Relaxed structures from a DFT study of CH3CH2I adsorbed on Ru(0001) precovered with 5.9 Cl per nm²

They can include metastable forms and reference structures, such as a clean host or a free molecule. Learned potentials proposed many of the starting structures, and made any amorphous part.

A slab (C2Cl6H5IRu64), relaxed in rev-vdW-DF2 with the first 32 atoms held:
78
Lattice="10.8425 0 0 -5.4212 9.3898 0 0 0 25" pbc="T T F"
Ru 0 1.565 6
Ru 2.711 1.565 6
Ru 5.421 1.565 6
Ru 8.132 1.565 6
Ru -1.355 3.912 6
Ru 1.355 3.912 6
Ru 4.066 3.912 6
Ru 6.777 3.912 6
Ru -2.711 6.26 6
Ru 0 6.26 6
Ru 2.711 6.26 6
Ru 5.421 6.26 6
Ru -4.066 8.607 6
Ru -1.355 8.607 6
Ru 1.355 8.607 6
Ru 4.066 8.607 6
Ru 1.355 0.783 8.138
Ru 4.066 0.783 8.138
Ru 6.777 0.783 8.138
Ru 9.487 0.783 8.138
Ru 0 3.13 8.138
Ru 2.711 3.13 8.138
Ru 5.421 3.13 8.138
Ru 8.132 3.13 8.138
Ru -1.355 5.477 8.138
Ru 1.355 5.477 8.138
Ru 4.066 5.477 8.138
Ru 6.777 5.477 8.138
Ru -2.711 7.825 8.138
Ru 0 7.825 8.138
Ru 2.711 7.825 8.138
Ru 5.421 7.825 8.138
Ru -0.001 1.561 10.28
Ru 2.72 1.555 10.267
Ru 5.426 1.564 10.261
Ru 8.139 1.556 10.278
Ru -1.343 3.905 10.264
Ru 1.358 3.911 10.268
Ru 4.07 3.918 10.276
Ru 6.779 3.912 10.272
Ru 2.715 6.246 10.269
Ru -2.706 6.261 10.273
Ru 0.002 6.256 10.263
Ru 5.422 6.262 10.265
Ru -4.067 8.601 10.289
Ru -1.362 8.6 10.274
Ru 1.361 8.615 10.271
Ru 4.078 8.611 10.287
Ru 1.353 0.798 12.322
Ru 4.098 0.782 12.322
Ru 6.752 0.81 12.33
Ru 0.03 3.131 12.327
Ru 2.695 3.133 12.309
Ru 5.416 3.11 12.319
Ru 8.151 3.15 12.309
Ru -1.36 5.45 12.314
Ru 1.353 5.501 12.322
Ru 4.083 5.484 12.328
Ru 6.782 5.476 12.331
Ru -2.697 7.846 12.344
Ru 0.012 7.812 12.309
Ru 2.694 7.812 12.305
Ru 5.413 7.796 12.341
Ru 9.487 0.771 12.366
Cl 5.448 1.642 14.296
Cl 1.407 2.452 14.277
Cl -2.563 4.619 14.285
Cl 1.313 6.994 14.274
Cl 5.058 6.405 14.354
Cl -2.476 8.272 14.632
I 8.984 0.801 15.019
H -4.953 8.899 15.456
C 10.683 0.002 16.206
H 0.331 0.911 16.572
H 4.212 7.618 16.882
C 4.752 8.481 17.293
H 5.62 8.097 17.856
H 4.097 9.005 18.003

A slab (C2Cl6H5IRu64), relaxed in rev-vdW-DF2 with the first 32 atoms held:
78
Lattice="10.8425 0 0 -5.4212 9.3898 0 0 0 25" pbc="T T F"
Ru 0 1.565 6
Ru 2.711 1.565 6
Ru 5.421 1.565 6
Ru 8.132 1.565 6
Ru -1.355 3.912 6
Ru 1.355 3.912 6
Ru 4.066 3.912 6
Ru 6.777 3.912 6
Ru -2.711 6.26 6
Ru 0 6.26 6
Ru 2.711 6.26 6
Ru 5.421 6.26 6
Ru -4.066 8.607 6
Ru -1.355 8.607 6
Ru 1.355 8.607 6
Ru 4.066 8.607 6
Ru 1.355 0.783 8.138
Ru 4.066 0.783 8.138
Ru 6.777 0.783 8.138
Ru 9.487 0.783 8.138
Ru 0 3.13 8.138
Ru 2.711 3.13 8.138
Ru 5.421 3.13 8.138
Ru 8.132 3.13 8.138
Ru -1.355 5.477 8.138
Ru 1.355 5.477 8.138
Ru 4.066 5.477 8.138
Ru 6.777 5.477 8.138
Ru -2.711 7.825 8.138
Ru 0 7.825 8.138
Ru 2.711 7.825 8.138
Ru 5.421 7.825 8.138
Ru -0.003 1.564 10.287
Ru 2.72 1.568 10.271
Ru 5.432 1.565 10.266
Ru 8.139 1.553 10.284
Ru -1.34 3.903 10.266
Ru 1.357 3.905 10.27
Ru 4.069 3.911 10.282
Ru 6.774 3.912 10.267
Ru 2.717 6.248 10.269
Ru -2.703 6.257 10.265
Ru 0.001 6.261 10.264
Ru 5.422 6.261 10.266
Ru -4.072 8.599 10.274
Ru -1.353 8.6 10.262
Ru 1.359 8.619 10.271
Ru 4.079 8.612 10.289
Ru 1.364 0.752 12.312
Ru 4.066 0.764 12.312
Ru 6.741 0.814 12.346
Ru 0.043 3.142 12.344
Ru 2.685 3.148 12.333
Ru 5.417 3.104 12.325
Ru 8.152 3.152 12.3
Ru -1.365 5.465 12.312
Ru 1.347 5.497 12.314
Ru 4.093 5.489 12.328
Ru 6.798 5.476 12.315
Ru -2.703 7.835 12.313
Ru 0.014 7.814 12.315
Ru 2.689 7.825 12.303
Ru 5.41 7.779 12.345
Ru 9.498 0.774 12.375
Cl -2.629 4.725 14.276
Cl 1.267 7.087 14.279
Cl -2.691 9.27 14.278
Cl 5.821 1.885 14.389
Cl 1.386 3.248 14.405
Cl 4.843 6.533 14.403
I 9.089 0.901 15.036
H 5.786 8.747 15.589
C -0.013 0.188 16.19
H 0.682 1.033 16.158
H 4.25 8.343 17.549
C 4.967 9.175 17.577
H 9.939 0.622 18.129
H -4.99 8.839 18.141

A slab (C2Cl6H5IRu64), relaxed in rev-vdW-DF2 with the first 32 atoms held:
78
Lattice="10.8425 0 0 -5.4212 9.3898 0 0 0 25" pbc="T T F"
Ru 0 1.565 6
Ru 2.711 1.565 6
Ru 5.421 1.565 6
Ru 8.132 1.565 6
Ru -1.355 3.912 6
Ru 1.355 3.912 6
Ru 4.066 3.912 6
Ru 6.777 3.912 6
Ru -2.711 6.26 6
Ru 0 6.26 6
Ru 2.711 6.26 6
Ru 5.421 6.26 6
Ru -4.066 8.607 6
Ru -1.355 8.607 6
Ru 1.355 8.607 6
Ru 4.066 8.607 6
Ru 1.355 0.783 8.138
Ru 4.066 0.783 8.138
Ru 6.777 0.783 8.138
Ru 9.487 0.783 8.138
Ru 0 3.13 8.138
Ru 2.711 3.13 8.138
Ru 5.421 3.13 8.138
Ru 8.132 3.13 8.138
Ru -1.355 5.477 8.138
Ru 1.355 5.477 8.138
Ru 4.066 5.477 8.138
Ru 6.777 5.477 8.138
Ru -2.711 7.825 8.138
Ru 0 7.825 8.138
Ru 2.711 7.825 8.138
Ru 5.421 7.825 8.138
Ru -0.004 1.564 10.287
Ru 2.72 1.568 10.271
Ru 5.432 1.565 10.266
Ru 8.139 1.553 10.284
Ru -1.34 3.903 10.266
Ru 1.357 3.905 10.27
Ru 4.068 3.911 10.283
Ru 6.773 3.912 10.268
Ru 2.717 6.248 10.269
Ru -2.703 6.257 10.265
Ru 0.001 6.261 10.264
Ru 5.422 6.261 10.266
Ru -4.072 8.599 10.274
Ru -1.353 8.6 10.262
Ru 1.359 8.619 10.271
Ru 4.079 8.612 10.289
Ru 1.364 0.752 12.312
Ru 4.066 0.764 12.313
Ru 6.742 0.814 12.346
Ru 0.043 3.142 12.344
Ru 2.686 3.148 12.333
Ru 5.417 3.104 12.325
Ru 8.152 3.152 12.3
Ru -1.366 5.465 12.312
Ru 1.348 5.497 12.314
Ru 4.094 5.489 12.328
Ru 6.798 5.475 12.315
Ru -2.704 7.834 12.312
Ru 0.014 7.815 12.315
Ru 2.689 7.825 12.303
Ru 5.41 7.779 12.345
Ru 9.497 0.774 12.376
Cl -2.629 4.724 14.276
Cl 1.266 7.088 14.28
Cl -2.699 9.269 14.278
Cl 5.818 1.882 14.389
Cl 1.385 3.254 14.404
Cl 4.845 6.538 14.402
I 9.089 0.895 15.036
H 5.759 8.721 15.654
H 0.707 1.038 16.098
C -0.007 0.214 16.2
C 4.986 9.316 17.619
H 4.242 8.509 17.666
H 9.998 0.815 18.118
H -4.971 8.991 18.19

A slab (C2Cl6H5IRu64), relaxed in rev-vdW-DF2 with the first 32 atoms held:
78
Lattice="10.8425 0 0 -5.4212 9.3898 0 0 0 25" pbc="T T F"
Ru 0 1.565 6
Ru 2.711 1.565 6
Ru 5.421 1.565 6
Ru 8.132 1.565 6
Ru -1.355 3.912 6
Ru 1.355 3.912 6
Ru 4.066 3.912 6
Ru 6.777 3.912 6
Ru -2.711 6.26 6
Ru 0 6.26 6
Ru 2.711 6.26 6
Ru 5.421 6.26 6
Ru -4.066 8.607 6
Ru -1.355 8.607 6
Ru 1.355 8.607 6
Ru 4.066 8.607 6
Ru 1.355 0.783 8.138
Ru 4.066 0.783 8.138
Ru 6.777 0.783 8.138
Ru 9.487 0.783 8.138
Ru 0 3.13 8.138
Ru 2.711 3.13 8.138
Ru 5.421 3.13 8.138
Ru 8.132 3.13 8.138
Ru -1.355 5.477 8.138
Ru 1.355 5.477 8.138
Ru 4.066 5.477 8.138
Ru 6.777 5.477 8.138
Ru -2.711 7.825 8.138
Ru 0 7.825 8.138
Ru 2.711 7.825 8.138
Ru 5.421 7.825 8.138
Ru -0.004 1.564 10.287
Ru 2.72 1.568 10.271
Ru 5.432 1.565 10.266
Ru 8.139 1.553 10.284
Ru -1.34 3.903 10.266
Ru 1.357 3.905 10.27
Ru 4.069 3.911 10.283
Ru 6.773 3.912 10.268
Ru 2.717 6.248 10.269
Ru -2.703 6.257 10.265
Ru 0.001 6.261 10.264
Ru 5.422 6.261 10.266
Ru -4.072 8.599 10.274
Ru -1.353 8.6 10.262
Ru 1.359 8.619 10.271
Ru 4.079 8.612 10.289
Ru 1.365 0.752 12.311
Ru 4.066 0.764 12.312
Ru 6.742 0.814 12.346
Ru 0.043 3.142 12.344
Ru 2.686 3.148 12.333
Ru 5.417 3.104 12.325
Ru 8.152 3.152 12.3
Ru -1.365 5.465 12.312
Ru 1.348 5.497 12.314
Ru 4.094 5.489 12.329
Ru 6.798 5.476 12.315
Ru -2.704 7.835 12.313
Ru 0.014 7.815 12.315
Ru 2.689 7.825 12.303
Ru 5.41 7.779 12.345
Ru 9.498 0.774 12.376
Cl -2.629 4.725 14.276
Cl 1.267 7.089 14.28
Cl -2.699 9.27 14.278
Cl 5.82 1.883 14.389
Cl 1.386 3.255 14.404
Cl 4.845 6.539 14.403
I 9.091 0.899 15.036
H 5.769 8.734 15.646
H 0.702 1.047 16.113
C -0.007 0.216 16.201
H 4.247 8.482 17.647
C 4.983 9.297 17.614
H 9.982 0.785 18.122
H -4.974 8.974 18.187

A slab (C2Cl6H5IRu64), relaxed in rev-vdW-DF2 with the first 32 atoms held:
78
Lattice="10.8425 0 0 -5.4212 9.3898 0 0 0 25" pbc="T T F"
Ru 0 1.565 6
Ru 2.711 1.565 6
Ru 5.421 1.565 6
Ru 8.132 1.565 6
Ru -1.355 3.912 6
Ru 1.355 3.912 6
Ru 4.066 3.912 6
Ru 6.777 3.912 6
Ru -2.711 6.26 6
Ru 0 6.26 6
Ru 2.711 6.26 6
Ru 5.421 6.26 6
Ru -4.066 8.607 6
Ru -1.355 8.607 6
Ru 1.355 8.607 6
Ru 4.066 8.607 6
Ru 1.355 0.783 8.138
Ru 4.066 0.783 8.138
Ru 6.777 0.783 8.138
Ru 9.487 0.783 8.138
Ru 0 3.13 8.138
Ru 2.711 3.13 8.138
Ru 5.421 3.13 8.138
Ru 8.132 3.13 8.138
Ru -1.355 5.477 8.138
Ru 1.355 5.477 8.138
Ru 4.066 5.477 8.138
Ru 6.777 5.477 8.138
Ru -2.711 7.825 8.138
Ru 0 7.825 8.138
Ru 2.711 7.825 8.138
Ru 5.421 7.825 8.138
Ru 0.005 1.563 10.273
Ru 2.716 1.561 10.295
Ru 5.413 1.554 10.274
Ru 8.139 1.562 10.255
Ru -1.347 3.91 10.261
Ru 1.364 3.894 10.275
Ru 4.069 3.909 10.268
Ru 6.778 3.917 10.262
Ru -2.708 6.259 10.27
Ru -0.005 6.266 10.277
Ru 2.73 6.264 10.274
Ru 5.426 6.255 10.277
Ru -4.049 8.608 10.269
Ru -1.354 8.605 10.289
Ru 1.358 8.604 10.267
Ru 4.067 8.606 10.271
Ru 1.326 0.788 12.334
Ru 6.787 0.806 12.309
Ru 9.496 0.778 12.315
Ru -0.017 3.149 12.327
Ru 5.448 3.124 12.313
Ru 8.121 3.117 12.299
Ru 2.732 3.154 12.343
Ru -1.346 5.444 12.323
Ru 1.365 5.472 12.285
Ru 4.066 5.453 12.33
Ru 6.793 5.496 12.329
Ru -2.713 7.776 12.34
Ru 0.031 7.84 12.337
Ru 2.68 7.833 12.326
Ru 5.407 7.843 12.311
Ru 4.058 0.77 12.372
Cl 10.685 0.091 14.295
Cl 6.845 2.386 14.266
Cl -0.42 4.428 14.362
Cl 3.161 4.491 14.364
Cl -3.55 6.647 14.394
Cl 1.407 7.634 14.375
I 3.513 0.975 15.015
H -1.064 7.842 15.444
C -1.359 8.571 16.204
H -2.318 8.286 16.652
H 0.638 9.252 16.706
C -0.281 8.909 17.201
H -0.034 7.997 17.771
H 4.815 0.286 17.919
